compound & space group & system & theory & average distance between the defect C atom and 2 neighboring O atoms [angstrom] & net spin magnetic moment [Bohr magnetons] \\
\hline
α-alumina & R-3c & carbon replacing oxygen, C1 geometry, q = +2 & r2SCAN meta-GGA & 1.570 & 0 \\